Computed values

Task: estimate the r2SCAN result for interstitial oxygen in amorphous gallium zinc oxide (Ga:Zn = 1:1) (charge -2, as an oxide ion, with O bonded to Ga at 1.81 Å, Zn at 1.98 Å, Ga at 2.04 Å) (remark: a learned potential made the glass).
Answer: harmonic wavenumber of the highest localised defect vibration (host immobilised) 702 1/cm and Bader charge on that O atom -1.32 e

Q: What does r2SCAN give for the N_O defect in amorphous InGaZnO4 with a low mass density of 5.53 g cm⁻³ (charge -1, as a nitride ion, with N bonded to Ga at 1.88 Å, In at 2.09 Å, In at 2.16 Å, In at 2.20 Å) (remark: a learned potential made the glass)?
A: The harmonic wavenumber of the highest localised defect vibration (host immobilised) is 671 1/cm and the Bader charge on that N atom is -1.58 e.

Task: estimate the r2SCAN result for nitrogen substituting for oxygen in amorphous indium gallium zinc oxide (In:Ga:Zn = 5:1:6) (charge -1, as a nitride ion, with N bonded to Ga at 1.83 Å, Zn at 1.87 Å, Zn at 2.02 Å, In at 2.05 Å) (remark: a learned potential made the glass).
Answer: harmonic wavenumber of the highest localised defect vibration (host immobilised) 744 1/cm and Bader charge on that N atom -1.53 e

Q: What does r2SCAN give for F occupying the oxygen site in a-Ga2O3 (charge +1, as a fluoride ion, with F bonded to Ga at 1.94 Å, Ga at 1.96 Å, Ga at 2.19 Å) (remark: a learned potential made the glass)?
A: The harmonic wavenumber of the highest localised defect vibration (host immobilised) is 405 1/cm and the Bader charge on that F atom is -0.79 e.

Task: estimate the r2SCAN result for one N atom replacing one O atom in amorphous Ga-Zn oxide (Ga:Zn atomic ratio 1:2) (charge -1, as a nitride ion, with N bonded to Zn at 1.94 Å, Zn at 1.97 Å, Zn at 1.98 Å, Zn at 2.04 Å, Zn at 2.09 Å) (remark: a learned potential made the glass).
Answer: harmonic wavenumber of the highest localised defect vibration (host immobilised) 597 1/cm and Bader charge on that N atom -1.56 e

Q: What does r2SCAN give for F on O's site in amorphous In-Ga-Zn oxide (In:Ga:Zn = 3:1:1) (charge +1, as a fluoride ion, with F bonded to Zn at 1.95 Å, In at 2.16 Å, In at 2.26 Å) (remark: a learned potential made the glass)?
A: The harmonic wavenumber of the highest localised defect vibration (host immobilised) is 463 1/cm and the Bader charge on that F atom is -0.80 e.

Task: estimate the r2SCAN result for interstitial fluorine in amorphous indium gallium oxide (In:Ga = 2:1) (charge -1, as a fluoride ion, with F bonded to Ga at 2.04 Å, In at 2.41 Å, In at 2.49 Å) (remark: a learned potential made the glass).
Answer: harmonic wavenumber of the highest localised defect vibration (host immobilised) 331 1/cm and Bader charge on that F atom -0.82 e

Task: estimate the r2SCAN result for N on O's site in amorphous In-Ga-Zn oxide (In:Ga:Zn = 3:2:1) (charge -1, as a nitride ion, with N bonded to Ga at 1.91 Å, Zn at 1.99 Å, Ga at 2.01 Å, In at 2.10 Å) (remark: a learned potential made the glass).
Answer: harmonic wavenumber of the highest localised defect vibration (host immobilised) 687 1/cm and Bader charge on that N atom -1.57 e

Task: estimate the r2SCAN result for O at an interstitial site in amorphous In-Ga-Zn oxide (In:Ga:Zn = 3:1:2 at. ratio) (charge -2, as an oxide ion, with O bonded to Zn at 1.95 Å, Zn at 2.16 Å, In at 2.18 Å, In at 2.30 Å) (remark: a learned potential made the glass).
Answer: harmonic wavenumber of the highest localised defect vibration (host immobilised) 508 1/cm and Bader charge on that O atom -1.29 e

Task: estimate the r2SCAN result for one F atom replacing one O atom in amorphous Ga-Zn oxide (Ga:Zn atomic ratio 2:1) (charge -1, as a fluoride ion, with two electrons trapped near it, with F bonded to Ga at 1.86 Å, Zn at 2.25 Å) (remark: a learned potential made the glass).
Answer: harmonic wavenumber of the highest localised defect vibration (host immobilised) 471 1/cm and Bader charge on that F atom -0.80 e

Task: estimate the r2SCAN result for interstitial O in amorphous In-Ga-Zn oxide (In:Ga:Zn = 1:3:2) (charge -2, as an oxide ion, with O bonded to Zn at 1.85 Å, Ga at 1.86 Å, In at 2.17 Å) (remark: a learned potential made the glass).
Answer: harmonic wavenumber of the highest localised defect vibration (host immobilised) 684 1/cm and Bader charge on that O atom -1.29 e

Q: What does r2SCAN give for one added water molecule (whole or as two hydroxyls) in amorphous In-Ga oxide (In:Ga = 3:1) (charge 0, as two hydroxyls, with O bonded to Ga at 2.17 Å, In at 2.21 Å, In at 2.29 Å, and O bonded to In at 2.16 Å, In at 2.19 Å, In at 2.35 Å) (remark: a learned potential made the glass)?
A: The harmonic wavenumber of the highest localised defect vibration (host immobilised) is 3647 1/cm and the average partial charge of that oxygen from Bader analysis is -1.29 e.

Task: estimate the r2SCAN result for chlorine substituting for oxygen in amorphous indium gallium zinc oxide (In:Ga:Zn = 1:2:1) (charge -1, as a chloride ion, with two electrons trapped near it, with Cl bonded to Zn at 2.34 Å, Ga at 2.54 Å, Ga at 2.56 Å, In at 2.80 Å, In at 2.84 Å) (remark: a learned potential made the glass; in a larger cell the conduction band may take its electrons; the ion has left its site, so it's more like an interstitial near a neutral vacancy).
Answer: harmonic wavenumber of the highest localised defect vibration (host immobilised) 301 1/cm and Bader charge on that Cl atom -0.68 e

Q: What does r2SCAN give for one added water molecule (whole or as two hydroxyls) in amorphous In-Zn oxide (In:Zn = 2:1) (charge 0, as two hydroxyls, with O bonded to Zn at 1.94 Å, In at 2.18 Å, Zn at 2.23 Å, and O bonded to Zn at 2.20 Å, In at 2.20 Å, In at 2.21 Å) (remark: a learned potential made the glass)?
A: The harmonic wavenumber of the highest localised defect vibration (host immobilised) is 3679 1/cm and the average partial charge of that oxygen from Bader analysis is -1.27 e.